Computed values

PBE0-D3(BJ)//ωB97X-D3(BJ) predicts that the gas-phase protolysis Al(CH3CH(CH3)O)(CH3)2 + N2H4 → Al(NH2NH)(CH3)2 + CH3CH(CH3)OH has a reaction enthalpy ΔH_r (298 K) of 42.7 kJ/mol.

ωB97M(2)//PBE0-D3(BJ) gives the gas-phase reaction Rh(hfac)(chd) + H2 → RhH(chd) + Hhfac (chd: 1,3-cyclohexadiene, hfac: hexafluoroacetylacetonato) (remark: not checked against measurements) a ΔrH(298 K) of 217.4 kJ/mol.

r2SCAN-D4//PBE0-D3(BJ) gives the gas-phase reaction InH2(vinyl) → InH3 + C2H2 (remark: not checked against measurements) a ΔrH(298 K) of 167.7 kJ/mol.

ωB97M-V//PBE0-D3(BJ) predicts that the gas-phase reaction Si(CH3)3(OC(CH3)(CHC(CH3)(O))) → Si(CH3)3(OH) + CH3C(O)CHCCH2 (remark: not checked against measurements) has a heat of reaction, ΔH, at 298 K of 124.5 kJ/mol.

ωB97M-V//ωB97X-D3(BJ) gives the gas-phase addition RuO4 + SiH4 → RuH(O)3(SiH3O) (remark: not checked against measurements; a species has a lower, rearranged form) a reaction enthalpy ΔH_r (298 K) of 6.3 kJ/mol, a ΔG_r at 1 bar and 100 °C of 47.6 kJ/mol, a ΔG_r at 1 bar and 200 °C of 59.0 kJ/mol, a ΔG_r at 1 bar and 300 °C of 70.1 kJ/mol and a ΔG_r at 1 bar and 400 °C of 81.1 kJ/mol.

r2SCAN+rVV10//PBE0-D3(BJ) gives the gas-phase reaction Al(hfac)Cl2 → AlCl2 + hfac (hfac: hexafluoroacetylacetonate) (remark: not checked against measurements) a heat of reaction, ΔH, at 298 K of 566.2 kJ/mol.

ωB97M-V//ωB97X-D3(BJ) gives the gas-phase reaction Al(CH3CH(CH3)O)(CH3)2 + Si(OH)(CH3)(OSiH3)2 → Al(OSi(CH3)(OSiH3)2)(CH3)2 + CH3CH(CH3)OH (second reactant: a molecular model of a silanol beside a methyl; surface modeled: a low-k organosilicate) (remark: not checked against measurements; the pair has a much lower bound form, so the molecule may stay on the site instead; the new group bends back onto the metal, which a surface may not allow) a reaction enthalpy ΔH_r (298 K) of -33.4 kJ/mol, a ΔG_r at 1 bar and 100 °C of -18.7 kJ/mol, a ΔG_r at 1 bar and 200 °C of -15.7 kJ/mol, a ΔG_r at 1 bar and 300 °C of -12.8 kJ/mol and a ΔG_r at 1 bar and 400 °C of -10.1 kJ/mol.

PBE0-D3(BJ) predicts that the gas-phase reaction SeH(NEt2) → SeH2 + EtN=CHMe (remark: not checked against measurements) has a ΔrH(298 K) of 8.6 kJ/mol and a reaction entropy at a temperature of 298 K and a pressure of 1 bar of 172 J/(mol K).

ωB97M-V//PBE0-D3(BJ) gives the gas-phase reaction InH2(NEtMe) → InH2(NHMe) + C2H4 (remark: not checked against measurements) a ΔrH(298 K) of 77.9 kJ/mol, a ΔG (298 K, 1 bar) of 28 kJ/mol, a ΔG (500 K, 1 bar) of -6 kJ/mol and a ΔG (700 K, 1 bar) of -40 kJ/mol.

CCSD(T)//ωB97X-D3(BJ) predicts that the formation of OsO3(NH2)(OH) from OsO4 and NH3 via gas-phase addition (remark: not checked against measurements) has a reaction enthalpy ΔH_r (298 K) of 74.0 kJ/mol.

ωB97M-V//PBE0-D3(BJ) predicts that the gas-phase reaction ZrF4 + H2S → ZrF3(SH) + HF (remark: not checked against measurements) has a ΔrH(298 K) of 96.1 kJ/mol, a ΔG (298 K, 1 bar) of 90 kJ/mol, a ΔG (500 K, 1 bar) of 87 kJ/mol and a ΔG (700 K, 1 bar) of 84 kJ/mol.

ωB97M(2)//PBE0-D3(BJ) gives the gas-phase reaction CHF3 → CF3 + H (remark: not checked against measurements) a heat of reaction, ΔH, at 298 K of 445.4 kJ/mol.

r2SCAN-D4//ωB97X-D3(BJ) predicts that the gas-phase reaction Si(CH3)2(N(CH3)2)2 + SiF(OH)(OSiH3)2 → Si(CH3)2(N(CH3)2)(OSiF(OSiH3)2) + HN(CH3)2 (second reactant: a molecular model of a silanol beside a fluoride; surface modeled: silica) (remark: not checked against measurements) has a reaction enthalpy ΔH_r (298 K) of -82.0 kJ/mol.

ωB97M(2)//PBE0-D3(BJ) gives the gas-phase reaction RuI3 + SiH4 → RuHI2 + SiH3I (remark: not checked against measurements) a ΔrH(298 K) of 11.6 kJ/mol.

r2SCAN-D4//PBE0-D3(BJ) gives the gas-phase reaction AsH2(NCO) → AsH + HNCO (remark: not checked against measurements) a ΔrH(298 K) of 134.6 kJ/mol.

ωB97M-V//PBE0-D3(BJ) gives the gas-phase reaction InCl2(OtBu) → InCl2(OH) + Me2C=CH2 (remark: not checked against measurements) a ΔrH(298 K) of 64.2 kJ/mol, a ΔG (298 K, 1 bar) of 8 kJ/mol, a ΔG (500 K, 1 bar) of -32 kJ/mol and a ΔG (700 K, 1 bar) of -73 kJ/mol.

r2SCAN-D4//ωB97X-D3(BJ) gives the abstraction reaction CrO2Cl2 + H → CrO2Cl + HCl in the gas phase (remark: the same calculation in ωB97M-V missed its lab check on transition metals' reaction enthalpies) a reaction enthalpy ΔH_r (298 K) of -98.3 kJ/mol.

CCSD(T)//ωB97X-D3(BJ) predicts that the gas-phase reaction HF + Si(OCH3)(OSiH3)3 → Si(OH)(OSiH3)3 + CH3F (second reactant: a molecular model of a methoxy group; surface modeled: silica) (remark: not checked against measurements) has a reaction enthalpy ΔH_r (298 K) of 2.4 kJ/mol.

r2SCAN-D4//ωB97X-D3(BJ) gives the gas-phase reaction Al(CH3)2Cl + HCl → Al(CH3)Cl2 + CH4 a reaction enthalpy ΔH_r (298 K) of -161.3 kJ/mol.

PBE0-D3(BJ) predicts that the gas-phase reaction SiMe4 + H2O → SiMe3(OH) + CH4 has a ΔrH(298 K) of -95.3 kJ/mol and a reaction entropy at a temperature of 298 K and a pressure of 1 bar of 11 J/(mol K).

PBE0-D3(BJ) predicts that the gas-phase reaction SiI(CH3)3 → C2H6 + SiICH3 (remark: not checked against measurements) has a heat of reaction, ΔH, at 298 K of 246.8 kJ/mol and an entropy change on reaction at a temperature of 298 K and a pressure of 1 bar of 162 J/(mol K).

RPBE//PBE0-D3(BJ) gives the gas-phase reaction TiCpCl3 → TiCpCl2 + Cl (remark: not checked against measurements) a heat of reaction, ΔH, at 298 K of 345.2 kJ/mol.

r2SCAN-D4//PBE0-D3(BJ) gives the gas-phase reaction Si2H6 → SiH3SiH2 + H (remark: not checked against measurements) a heat of reaction, ΔH, at 298 K of 354.0 kJ/mol.

ωB97M-V//PBE0-D3(BJ) gives the gas-phase reaction InMe2(OiPr) → InMe2(OH) + propene (remark: not checked against measurements) a ΔrH(298 K) of 58.3 kJ/mol, a ΔG (298 K, 1 bar) of 6 kJ/mol, a ΔG (500 K, 1 bar) of -31 kJ/mol and a ΔG (700 K, 1 bar) of -69 kJ/mol.

PBE0-D3(BJ)//ωB97X-D3(BJ) predicts that the reaction of MoO2Br2 with Si2H6 to form MoO2(SiH3)Br and SiH3Br in the gas phase (remark: not checked against measurements; a species has a lower, rearranged form) has a reaction enthalpy ΔH_r (298 K) of 35.2 kJ/mol.

r2SCAN-D4//ωB97X-D3(BJ) predicts that the gas-phase abstraction Ru(PhEt)(chd) + CH3 → Ru(cyclo[C(CHCH3)CHCHCHCHCH])(chd) + CH4 (PhEt: ethylbenzene, chd: 1,3-cyclohexadiene) (remark: the same calculation in ωB97M-V missed its lab check on transition metals' reaction enthalpies) has a reaction enthalpy ΔH_r (298 K) of -69.7 kJ/mol.

ωB97M(2)//PBE0-D3(BJ) predicts that the gas-phase reaction HfCl4 + H2S → HfCl3(SH) + HCl (remark: not checked against measurements) has a ΔrH(298 K) of 65.0 kJ/mol.

ωB97M-V//ωB97X-D3(BJ) predicts that the vapor-phase conversion of Nb(CH3O)5 and Al(CH3)3 into Nb(CH3O)4(CH3) and Al(CH3O)(CH3)2 by exchange of ligands (remark: not checked against measurements) has a reaction enthalpy ΔH_r (298 K) of -7.7 kJ/mol, a ΔG_r at 1 bar and 100 °C of -14.2 kJ/mol, a ΔG_r at 1 bar and 200 °C of -15.9 kJ/mol, a ΔG_r at 1 bar and 300 °C of -17.7 kJ/mol and a ΔG_r at 1 bar and 400 °C of -19.4 kJ/mol.

ωB97M(2)//PBE0-D3(BJ) gives the gas-phase reaction Ni(Me-amd)2 + H2O → Ni(OH)(Me-amd) + HMe-amd (Me-amd: N,N'-dimethylacetamidinato) (remark: not checked against measurements; far from the other functionals) a ΔrH(298 K) of 123.0 kJ/mol.

CCSD(T)//PBE0-D3(BJ) predicts that the gas-phase reaction tmeda → CH3N(CH3)CHCH2 + HN(CH3)2 (tmeda: tetramethylethylenediamine) (remark: not checked against measurements) has a heat of reaction, ΔH, at 298 K of 53.1 kJ/mol.

r2SCAN+rVV10//PBE0-D3(BJ) gives the gas-phase reaction CH3CH(CH3)NC(CH3)NC(CH3)CH3 → CH3CH(CH3)NCCH2 + CH3C(CH3)NH (remark: not checked against measurements) a heat of reaction, ΔH, at 298 K of 131.6 kJ/mol.

PW6B95-D3(BJ)//ωB97X-D3(BJ) gives the gas-phase reaction HfCpCl3 + SiH(OSiH3)3 → Hf(Si(OSiH3)3)Cl3 + CpH (second reactant: a molecular model of a hydride; surface modeled: silica) (remark: not checked against measurements; the new group bends back onto the metal, which a surface may not allow) a reaction enthalpy ΔH_r (298 K) of 237.7 kJ/mol.